the reaction Ir(EtCp)(chd)* + O* → Ir(EtCp)* + cyclo[CH(O)CHCH2CH2CHCH]* on Ir(100) (chd: 1,3-cyclohexadiene) was studied in r²SCAN+rVV10//rev-vdW-DF2 (remark: this method puts whole depositions too far uphill; an adsorbed state has a lower form, perhaps behind a barrier), where its reaction energy E_rxn, non-interacting separate adsorbates equals -4.21 eV.

Within rev-vdW-DF2, the SiH4* + Br* → SiH3* + HBr* reaction on the (131) facet of C54-phase TiSi2 (Si/Ti-terminated, a < b < c) (remark: not checked against measurements) is found to have a reaction energy E_rxn, non-interacting separate adsorbates of 1.08 eV.

the reaction SiHI2* → SiI2* + H* on Mo/Si-terminated tetragonal MoSi2(110) was studied in optB88-vdW//rev-vdW-DF2 (remark: not checked against measurements), where its reaction energy E_rxn, non-interacting separate adsorbates equals 0.26 eV.

N2H4* → NH2NH* + H* over Mo(110) carrying 1.1 PhMe/nm² (surface cell area 1.75 nm²) was studied in r²SCAN+rVV10//rev-vdW-DF2 (remark: not checked against measurements), where its reaction energy E_rxn, non-interacting separate adsorbates equals -1.44 eV.

H2O* → OH* + H* on Rh(111) precovered with 11.9 F/nm² (surface cell area 1.01 nm²) was studied in rev-vdW-DF2 (remark: not checked against measurements), where its reaction energy E_rxn, non-interacting separate adsorbates equals 1.96 eV.

the loss of one H atom from adsorbed CH3CNCH to the Co/Si-terminated CoSi2(110) surface, leaving CH2CNCH* and H* was studied in optB88-vdW//rev-vdW-DF2 (remark: not checked against measurements), where its reaction energy E_rxn, non-interacting separate adsorbates equals 0.33 eV.

Within RPBE//rev-vdW-DF2, the reaction Ti(CH3)Cp2* → TiCp2* + CH3* on Si-terminated TiSi(210) (axes b < c < a) (remark: this method puts whole depositions too far uphill; the surface itself rearranges) is found to have a reaction energy E_rxn, non-interacting separate adsorbates of 0.35 eV.

the reaction Al(iPr-amd)(CH3)* → Al(iPr-amd)* + CH3* on Al/Cu-terminated η2-CuAl(001) (axes b < c < a) (iPr-amd: N,N'-diisopropylacetamidinate) was studied in optB88-vdW//rev-vdW-DF2 (remark: this method puts whole depositions too far uphill), where its reaction energy E_rxn, non-interacting separate adsorbates equals 0.70 eV.

the reaction TiI* → Ti* + I* on Al-terminated γ-TiAl(110) precovered with 17.5 Al per nm² (surface cell area 1.37 nm²) was studied in RPBE//rev-vdW-DF2 (remark: this method puts whole depositions too far uphill), where its reaction energy E_rxn, non-interacting separate adsorbates equals 0.76 eV.

the reaction Co(Me-amd)* → Co* + Me-amd* on Co(0001) (Me-amd: N,N'-dimethylacetamidinate) was studied in r²SCAN+rVV10//rev-vdW-DF2 (remark: this method puts whole depositions too far uphill), where its reaction energy E_rxn, non-interacting separate adsorbates equals -0.04 eV.

Within r²SCAN+rVV10//rev-vdW-DF2, the reaction NH* → H* + N* on Ru(10-15) precovered with 8.9 NH per nm² (1.35 nm² cell) (remark: not checked against measurements; the layer rearranges into a higher form than its reference, and a lower one may exist) is found to have a reaction energy E_rxn, non-interacting separate adsorbates of -0.05 eV.

the elementary step Pt(cyclo[C(CH2)CHCHCHCH])(CH3)3(ads) → Pt(CH3)3(ads) + cyclo[C(CH2)CHCHCHCH](ads) on the Pt(111) surface was studied in optB88-vdW//rev-vdW-DF2 (remark: this method puts whole depositions too far uphill; an adsorbate's ring lies on the surface, and has nearly left its metal), where its reaction energy E_rxn, non-interacting separate adsorbates equals -1.21 eV.

Within r²SCAN+rVV10//rev-vdW-DF2, the reaction Hf(CH3O)(MeCp)2(NH3)* → Hf(CH3O)(MeCp)2(NH2)* + H* on Hf/N-terminated HfN(100) (remark: this method puts whole depositions too far uphill) is found to have a reaction energy E_rxn, non-interacting separate adsorbates of -1.97 eV.

Within optB88-vdW//rev-vdW-DF2, SiHI3(ads) → SiI3(ads) + H(ads) on Si-terminated Mo5Si3(110) (remark: not checked against measurements) is found to have a reaction energy E_rxn, non-interacting separate adsorbates of -1.49 eV.

Within optB88-vdW//rev-vdW-DF2, the reaction Al(N(CH3)2)2(EtCp)* → Al(N(CH3)2)(EtCp)* + N(CH3)2* on Al-terminated NiAl(100) (remark: this method puts whole depositions too far uphill; an adsorbate's ring lies on the surface, and has nearly left its metal) is found to have a reaction energy E_rxn, non-interacting separate adsorbates of -0.15 eV.

the reaction H2O* + O* → 2 OH* on Al/Rh-terminated RhAl(110) precovered with 8.9 O per nm² (surface cell area 1.01 nm²) was studied in r²SCAN+rVV10//rev-vdW-DF2 (remark: not checked against measurements; the surface itself rearranges; the layer rearranges into a higher form than its reference, and a lower one may exist; may include a further rebuilding of the surface), where its reaction energy E_rxn, non-interacting separate adsorbates equals -0.83 eV.

the loss of one H atom from adsorbed CH3OH to the Al/Ru-terminated RuAl(110) surface, leaving CH3O* and H* was studied in r²SCAN+rVV10//rev-vdW-DF2 (remark: not checked against measurements; the slab's lower magnetic state isn't used), where its reaction energy E_rxn, non-interacting separate adsorbates equals -1.05 eV.

The etch step H(g) → H (on its neighbour Ge), with the surface's Ge-Ge parted (the first reaction of H• near the Si-Ge back bond of (*Ge)(*Si)SiH2; once the site has reacted with 1 H2) on Si0.5Ge0.5(100)-(2×1), with one H on each dimer atom (near the site: one Ge atom starts bonded to Si at 2.39, Ge at 2.43, Ge at 2.44, Ge at 2.45 Å, 1.22 nm² cell) was studied in HSE06-D3(BJ)//r²SCAN+rVV10 with a ωB97M-V cluster correction (remark: not checked against measurements; one random arrangement of the alloy), where its reaction energy ΔE_r from the isolated reactants to the product equals -0.86 eV.

NH* + O* → OH* + N* on Ni2Al3 (10-11), Al-terminated surface was studied in r²SCAN+rVV10//rev-vdW-DF2 (remark: not checked against measurements), where its reaction energy E_rxn, non-interacting separate adsorbates equals 0.26 eV.

the reaction Al(C2H5)3Cl* + ZrCpCl2* → Zr(C2H5)CpCl2* + Al(C2H5)2Cl* on Al-terminated D023-ZrAl3(110) was studied in rev-vdW-DF2 (remark: this method puts whole depositions too far uphill; a bond is so stretched that an adsorbate may be little more than its pieces), where its reaction energy E_rxn, non-interacting separate adsorbates equals -0.12 eV.

Within r²SCAN+rVV10//rev-vdW-DF2, SiH3Cl* scission to SiH2Cl* + H* over Ni-terminated δ-phase Ni2Si (100) (lattice axes b < a < c) carrying 5.7 preadsorbed CO per nm² (surface cell area 1.05 nm²) (remark: not checked against measurements; the layer rearranges into a higher form than its reference, and a lower one may exist; it may split as it lands) is found to have a reaction energy E_rxn, non-interacting separate adsorbates of -0.07 eV.

Within RPBE//rev-vdW-DF2, the reaction [CH3][N]1[Si]2[N]([CH3])[C]12[CH3]* → cyclo[C(CH3)(NCH3)N(CH3)Si]* on Ni(111) (remark: not checked against measurements; a bond is so stretched that an adsorbate may be little more than its pieces) is found to have a reaction energy E_rxn, non-interacting separate adsorbates of 1.54 eV.

the loss of one H atom from adsorbed SiHN(CH3)2 to the Si/Ti-terminated Ti5Si3(0001) surface, leaving SiN(CH3)2* and H* was studied in rev-vdW-DF2 (remark: not checked against measurements; the program warned about an electronic state), where its reaction energy E_rxn, non-interacting separate adsorbates equals -0.63 eV.

Within r²SCAN+rVV10, the etch step (*O)SiF3 + *Si-F → *O-*Si + SiF4(g) (SiF4 leaving, with a neighbour's F; once the site has reacted with 1 HF) on α-quartz SiO2(0001) at a coverage of 9.7 F nm⁻² (1.44 nm² surface cell) (remark: not checked against measurements) is found to have a reaction energy to the pre-desorption adsorbed state of 2.37 eV.

the reaction Al(C2H5)2(acac)* → Al(C2H5)2* + acac* on Al/Cu-terminated θ-CuAl2(101) (acac: acetylacetonate) was studied in rev-vdW-DF2 (remark: this method puts whole depositions too far uphill), where its reaction energy E_rxn, non-interacting separate adsorbates equals 0.35 eV.

Within rev-vdW-DF2, the reaction SiH3Br* → SiH3* + Br* on Si-terminated HfSi(210) (axes b < c < a) (remark: not checked against measurements) is found to have a reaction energy E_rxn, non-interacting separate adsorbates of -0.34 eV.

Within RPBE//r²SCAN+rVV10, the reaction O-H* + Ni(iPr-amd)2 → O-Ni(iPr-amd)* + HiPr-amd (first ligand exchange; iPr-amd = N,N'-diisopropylacetamidinato) on hydroxylated m-HfO2(-111) (2.3 terminal OH nm⁻², 2.3 bridging OH nm⁻²) (1.31 nm² surface cell) (remark: not checked against measurements) is found to have a net reaction energy including product desorption, from separated reactants to separated products of 0.28 eV, a reaction energy at the most stable site found, from separated reactants to separated products of 0.50 eV, an E_rxn with the gaseous product still adsorbed, relative to the separated reactants of 1.13 eV and an energy needed to release the adsorbed product into the gas phase of -0.85 eV.

Within RPBE//rev-vdW-DF2, the step HCl* → Cl* + H* on the Al-terminated Al3Ti(110) surface with a Cl precoverage of 11.4 nm⁻² (surface cell area 1.4 nm²) (remark: not checked against measurements; the surface itself rearranges; the layer rearranges into a lower form than its reference; an adsorbed state may be short-lived; the layer has a lower arrangement that the search missed; may include a further rebuilding of the surface) is found to have a reaction energy E_rxn, non-interacting separate adsorbates of -0.17 eV.

Within r²SCAN on r²SCAN+rVV10 geometries, the reaction In-O + CH3OH → In-OCH3 + H-O of one molecule with one In-O bond in amorphous In2O3 network (mean from a sample of 3 typical bonds) (remark: the same calculation in r2SCAN+rVV10 missed its lab check on reaction energies; a learned potential made the glass; the search is unsure in glasses with a metal; many such bonds gave no path; at some sites the attacked bond doesn't fully break; at some sites it includes a lasting rearrangement of the glass) is found to have a Δ_rE relative to the infinitely separated molecule and glass, negative if exoergic of 3.58 eV.

The reaction Si-O + CH3OH → Si-OCH3 + H-O of one molecule with one Si-O bond in carbon-doped oxide (SiCOH) with one CH3 per Si (amorphous Si22C22O33H66 model) (representative scissile bond of 1.63 Å, attacked Si center bearing 3 O and 1 C, departing O 2-fold coordinated by Si with a bond angle of 148°) was studied in r²SCAN+rVV10 (remark: this method missed its lab check on reaction energies; the glass is a bond-switching model), where its Δ_rE relative to the infinitely separated molecule and glass, negative if exoergic equals 0.10 eV.

Within HSE06-D3(BJ)//r²SCAN+rVV10, the etch step F2(g) → 2 F (together on the site's own Ge), with the surface's Ge-Ge and Ge-Ge parted, and Ge-Ge formed (the first reaction of F2 near the Ge-H end group's bond of (*Ge)(*GeH)2GeH) on Ge(110), with one H on each top Ge atom (1.36 nm² cell) (remark: not checked against measurements) is found to have an energy of the product state with respect to the non-interacting reactants of -4.84 eV.